Simulation summary

| Formula | System | Functional | Remark | Shortest bond length Co-Co [Å] | Longest bond length Co-Co [Å] | Bond length Co-O (to the adsorbate) [Å] |
|---|---|---|---|---|---|---|
| clean (0001) surface of cobalt | surface Co atom (bonded to 9 Co, and to O of the adsorbate; level with the adsorbate-free surface's top heavy atom; one of 3 alike) beside the adsorbed product of the step MoOCl4 → MoOCl3* + Cl*, areal coverage of 1.19 per square nanometer | r²SCAN+rVV10 | the product may have lower forms | 2.39 | 2.57 | 1.96 |